With HISS + transition-state theory with r2SCAN prefactors, we obtain for interstitial H in amorphous In-Ga-Zn oxide (In:Ga:Zn = 4:1:1) (174-atom sample no. 2) (remark: a learned potential made the glass; the activation energy is too high, to judge by measurements; the highest saddle's energy is only estimated) an E<sub>a</sub>(D) of the defect (q = +1, 100–400 °C) of 1.39 eV and a log10 of the Arrhenius prefactor of the diffusivity in cm²/s for charge +1 between 100 and 400 °C of -1.8. With DD-PBE0 + transition-state theory with r2SCAN prefactors, we obtain for H_i in amorphous InGaZnO<sub>4</sub> with a low mass density of 5.24 g/cm³ (168-atom sample no. 2) (remark: a learned potential made the glass; the activation energy is too high, to judge by measurements) an E<sub>a</sub>(D) of the defect (q = +1, 100–400 °C) of 0.99 eV and a log10 of the Arrhenius prefactor of the diffusivity in cm²/s for charge +1 between 100 and 400 °C of -2.7. With DD-PBE0 + transition-state theory with r2SCAN prefactors, we obtain for oxygen vacancy in amorphous Ga–Zn–O (Ga:Zn = 1:1) (162-atom sample no. 3) (remark: a learned potential made the glass; not checked against measurements) an E<sub>a</sub>(D) of the defect (q = +2, 100–400 °C) of 1.66 eV and a log10 of the Arrhenius prefactor of the diffusivity in cm²/s for charge +2 between 100 and 400 °C of 0.2. Calculations on oxygen vacancy in amorphous In–Ga–O (In:Ga = 1:2) (180-atom sample no. 3) with r2SCAN + transition-state theory (remark: a learned potential made the glass; not checked against measurements) yield an E<sub>a</sub>(D) of the defect (q = +2, 100–400 °C) of 1.03 eV and a log10 of the Arrhenius prefactor of the diffusivity in cm²/s for charge +2 between 100 and 400 °C of -0.8. Calculations on oxygen vacancy in amorphous Ga–Zn–O (Ga:Zn = 1:5) (150-atom sample no. 5) with HISS + transition-state theory with r2SCAN prefactors (remark: a learned potential made the glass; not checked against measurements) yield an E<sub>a</sub>(D) of the defect (q = +2, 100–400 °C) of 1.48 eV and a log10 of the Arrhenius prefactor of the diffusivity in cm²/s for charge +2 between 100 and 400 °C of -1.5. With r2SCAN + transition-state theory, we obtain for interstitial hydrogen in amorphous indium gallium zinc oxide (In:Ga:Zn = 1:2:1) (mean over samples) (remark: a learned potential made the glass; the activation energy is too high, to judge by measurements) an E<sub>a</sub>(D) of the defect (q = +1, 100–400 °C) of 1.31 eV. With DD-PBE0 + transition-state theory with r2SCAN prefactors, we obtain for interstitial hydrogen in amorphous indium gallium zinc oxide (In:Ga:Zn = 2:3:1) (174-atom sample no. 5) (remark: a learned potential made the glass; the activation energy is too high, to judge by measurements) an E<sub>a</sub>(D) of the defect (q = +1, 100–400 °C) of 1.58 eV and a log10 of the Arrhenius prefactor of the diffusivity in cm²/s for charge +1 between 100 and 400 °C of -1.1. Calculations on H at an interstitial site in amorphous In-Zn oxide (In:Zn = 1:3 at. ratio) (153-atom sample no. 2) with DD-PBE0 + transition-state theory with r2SCAN prefactors (remark: a learned potential made the glass; the activation energy is too high, to judge by measurements) yield an E<sub>a</sub>(D) of the defect (q = +1, 100–400 °C) of 1.53 eV and a log10 of the Arrhenius prefactor of the diffusivity in cm²/s for charge +1 between 100 and 400 °C of -0.3.